ScZr5N6 (space group C2/m) (at 4 GPa) was studied in r²SCAN, where its average volume per atom equals 11.8 Å3/atom.
Within MACE-MPA-0 (machine-learned potential), AlCa$_{2}$Ba (space group Cmcm, no. 63) (remark: doubtful: it relaxed to a cell whose proportions differ from the given one's by over 8%) is found to have a lowest q = 0 optical phonon frequency ν$_{opt}$ (minus sign if imaginary) of 47.04 1/cm.
stannite HgCu$_{2}$SiTe$_{4}$ (under 3 GPa) was studied in HSE06, where its calculated band gap E$_{g}$ equals 0.95 eV.
Within PBEsol, Al$_{2}$In$_{3}$BP$_{6}$ (space group P3m1, no. 156) (under 3 GPa) is found to have a calculated band gap E$_{g}$ of 0.00 eV.